DFT results

| Formula | Space group | System | Method | Remark | Result |
|---|---|---|---|---|---|
| CaMgAuIn | C2/m | (110)-oriented surface, film 4.1 angstroms in thickness | DFT (r2SCAN) | doubtful | D(E) averaged from about 0.2 eV below to about 0.2 eV above EF 0.711 states/eV per atom |
| TiV₅W₆ | Immm | (001)-oriented surface, film 13.0 angstroms in thickness | hybrid DFT (HSE06) | - | D(E) averaged from about 0.2 eV below to about 0.2 eV above EF 0.793 states/eV per atom |
| CaPtAl | Pbcm | (010)-oriented surface, film 15.1 angstroms in thickness | hybrid DFT (HSE06) | - | D(E) averaged from about 0.2 eV below to about 0.2 eV above EF 0.252 states/eV per atom |
| UAsS | P4/nmm | (100)-oriented surface, film 3.8 angstroms in thickness | PBEsol+SOC | - | D(E) averaged from about 0.2 eV below to about 0.2 eV above EF 1.920 states/eV per atom; largest on-site spin moment 0.812 μ_B; largest absolute orbital contribution to an atom's magnetic moment 1.129 μ_B |
| TaMo10 | C2/m | (100) surface, 16.8 Å film | hybrid DFT (HSE06) | - | D(E) averaged from about 0.2 eV below to about 0.2 eV above EF 0.523 states/eV per atom |
| CrIr₂Rh | I4̄m2 | (100)-oriented surface, film 7.5 angstroms in thickness | r²SCAN+rVV10 | - | D(E) averaged from about 0.2 eV below to about 0.2 eV above EF 1.181 states/eV per atom; spin polarisation near the Fermi level 35.68 %; largest on-site spin moment 3.521 μ_B |
| HfMn₂P₂ | - | (100) film, ca. 8 Å thick, in the ordered crystal's own setting, outermost Mn sites occupied by Re | HISS | - | D(E) averaged from about 0.2 eV below to about 0.2 eV above EF 0.408 states/eV per atom |
| Sr₃Rh₄Zn₂ | C2/m | (110)-oriented surface, film 8.0 angstroms in thickness | MS-PBEl | - | D(E) averaged from about 0.2 eV below to about 0.2 eV above EF 0.805 states/eV per atom |
| Zr₂TiGe₂ | P4/mbm | - | DFT (LDA) | - | D(E) averaged from about 0.2 eV below to about 0.2 eV above EF 1.035 states/eV per atom |
| HfTi₂Sb | Cmcm | - | hybrid DFT (HSE06) | - | D(E) averaged from about 0.2 eV below to about 0.2 eV above EF 0.576 states/eV per atom |
| Cr₅Al | Cmmm | (100)-oriented surface, film 8.2 angstroms in thickness | DFT (r2SCAN) | doubtful | D(E) averaged from about 0.2 eV below to about 0.2 eV above EF 0.683 states/eV per atom; spin polarisation near the Fermi level -8.44 %; largest on-site spin moment 3.487 μ_B |
| YZnSn2 | - | (100) film, about 9 Å thick, with Ge for the outermost Sn | hybrid DFT (HSE06) | - | D(E) averaged from about 0.2 eV below to about 0.2 eV above EF 0.342 states/eV per atom |
| Mn | P63/mmc | (0001) surface, 9.9 Å film | DFT (r2SCAN) | - | D(E) averaged from about 0.2 eV below to about 0.2 eV above EF 0.963 states/eV per atom |
| Au₂AgZn | P4/mmm | - | hybrid DFT (HSE06) | - | D(E) averaged from about 0.2 eV below to about 0.2 eV above EF 0.229 states/eV per atom; average vF 13.31 10⁵ m/s |
| Rh₃Si | I4/mcm | (101)-oriented surface, film 4.3 angstroms in thickness | rev-vdW-DF2 | - | D(E) averaged from about 0.2 eV below to about 0.2 eV above EF 1.430 states/eV per atom |
| Ni3C | P6322 | (11-20) surface, 9.0 Å film | DFT (r2SCAN) | - | D(E) averaged from about 0.2 eV below to about 0.2 eV above EF 0.673 states/eV per atom |